{"compound": "Ru₂Mn₆C", "space_group": "I4/mmm, No. 139", "method": "r2SCAN", "shear modulus μ [GPa]": 89, "modulus of elasticity [GPa]": 220}
{"compound": "Hg₃B₂H₈Te₂", "space_group": "C2, No. 5", "method": "r2SCAN+rVV10", "atomic volume [Å³/atom]": 15.7}
{"compound": "RuNiMgO₄", "space_group": "Imma, No. 74", "method": "r2SCAN+U", "mass per unit volume [g/cc]": 5.40, "energy above the convex hull of competing phases [meV per atom]": 54}
{"compound": "Co₄MoHfMg₂", "space_group": "P4/mmm, No. 123", "method": "r2SCAN", "shear modulus μ [GPa]": 82, "modulus of elasticity [GPa]": 206}